Within B2GP-PLYP-D3(BJ)//ωB97X-D3(BJ), the gas-phase dissociative ionization e⁻ + MoCl(NCMe) → Mo(NCMe) + Cl⁺ + 2 e⁻ (NCMe: acetonitrile) (remark: not checked against measurements; a ground state's spin is unsure) is found to have a reaction threshold energy from thermochemistry at 0 K of 17.46 eV. Within r2SCAN+rVV10, wurtzite AlN with 12.5% Be and 12.5% Hf on the cation sublattice (stress-free, one quasi-random Al36Be6Hf6N48 cell) is found to have a mean Z* of N normal to the c axis of -2.61 e and a Z*_33(N), mean, with axis 3 along c of -2.84 e. a single adsorbed niobium atom on bare (0001)-oriented theta-TaN terminated by its tantalum plane was studied in transition-state theory on rev-vdW-DF2 (remark: the same calculation in r2SCAN+rVV10 missed its lab check on barriers), where its surface-diffusion hop rate per path, lowest-barrier direction, 25 °C equals 6.5e+09 s⁻¹, its surface-diffusion hop rate per path, lowest-barrier direction, 100 °C equals 2e+10 s⁻¹ and its surface-diffusion hop rate per path, lowest-barrier direction, 250 °C equals 7e+10 s⁻¹. C interstitial at the 1/2⟨111⟩ edge dislocation in cubic W (space group Im-3m) (Burgers vector 1/2⟨111⟩, line along ⟨112⟩, glide plane (110), one defect per 7.7 Å of line) was studied in r2SCAN on PBEsol geometries (remark: this method missed its lab check), where its segregation energy to the dislocation, sign chosen so that positive means attraction equals 2.18 eV. P42/nmc tetragonal ZrO2, Al on 6.25% of cation sites, compensating O vacancies on 1.56% of O sites (clamped to the polar phase's (111) plane at -1% biaxial strain, in its own lowest orientation, one quasi-random Zr30Al2O63 cell) was studied in r2SCAN+rVV10, where its V per cation equals 33.38 Å3 and its half the trace of the in-plane stress tensor (tensile positive) equals 0.1 GPa. hydroxylated bixbyite In2O3(111) with a bridging OH coverage of 3.4 per nm², in which 1.1 OH per nm² have been replaced by F (1.78 nm² cell) was studied in r2SCAN+rVV10, where its mean net atomic charge (Bader) of added F with 2 In neighbors equals -0.79 e and its average F–In bond length of added F bonded to 2 In equals 2.252 angstrom. Within transition-state theory on rev-vdW-DF2//r2SCAN+rVV10, the reaction O-H* + RuO4 → O-RuO3(OH)* at a full inhibitor layer of CF3COOH (bound by CF3COOH + OH* → C2O2F3* + H2O; 3.4 per nm²) on amorphous SiO2 with 4.1 OH per nm² (1.45 nm² cell, gas at 10 Pa) (remark: not checked against measurements; one patch of a glass that a learned potential made; the slab has a lower form; with estimated vibrations) is found to have an Arrhenius E_a of the reaction from the adsorbed state at 250 °C of 1.74 eV, a log10(k/s⁻¹) from the adsorbed state at 250 °C of -5.6, a base-10 logarithm of the reverse rate coefficient in s⁻¹ at 250 °C of 12.8 and a log10 of the site-normalized forward reaction rate in s⁻¹ at 250 °C, treating the reaction as irreversible of -14.7. Within ωB97X-D3(BJ), the gas-phase reaction HfCp2Cl2 + SiF(OH)(OSiH3)2 → Hf(OSiF(OSiH3)2)CpCl2 + CpH (second reactant: a molecular model of a silanol beside a fluoride; surface modeled: silica) is found to have a ΔS_rxn at 298 K and 1 bar of -5.2 J/(mol K) and a ZPE contribution to the enthalpy of reaction of -4.0 kJ mol⁻¹. The reaction SiH4(g) + Cl* → SiH3* + HCl(g) (exchange with a surface group; the two bonds swap partners) at a surface Si atom that is rebonded to a step on stepped Cl-covered Si(001)-(2×1) with SB steps of the rebonded type (4.73 nm² cell) was studied in r2SCAN+rVV10, where its zero-point energy correction to the activation energy from the adsorbed state equals -0.08 eV, its ZPE correction to the apparent activation barrier, measured from the separated reactants equals -0.03 eV, its ZPE correction to the adsorption energy of the unreacted adsorbed state equals 0.05 eV and its zero-point vibrational contribution to the energy of reaction, from isolated reactants to isolated products equals -0.02 eV. Within RPBE//rev-vdW-DF2, Mo(PhEt)2 adsorbed on Mo(110) precovered with 4.6 CN per nm² (1.75 nm² cell, PhEt: ethylbenzene) (remark: the same calculation in rev-vdW-DF2 missed its lab check on clean surfaces) is found to have an energy of adsorption (negative = exothermic) of 1.07 eV and an adsorption energy difference from the bare surface (positive if weaker) of 0.85 eV. Within PBEsol, the band of the O-H stretch of hydrogen-bonded OH bonded to two Al (the 3rd highest in wavenumber of 3 such; one mode per cell) at the reacting site after the step O-H* + SiMe3Cl → O-SiMe3* + HCl on (0001)-oriented α-Al2O3 with a hydroxylated surface (15.3 bridging OH sites/nm²) (1.4 nm² cell) (remark: the product may have lower forms) is found to have an avg. bond length (stretching bonds) of 0.978 angstrom. the intermediate in the aqueous cleavage of the Si-Si bond of Si(OH)3-SiH3 (a cluster model of silicon) by HF2⁻ (2 further explicit waters, etchant at 1 mol/L, associative path; at this point: adduct) was studied in B3LYP-D4/C-PCM, where its d(Si–Si) for the bond to the leaving group equals 2.355 angstrom, its new-bond length d(Si–F) equals 1.785 angstrom and its ∠(new ligand–central atom–leaving group) equals 86 °.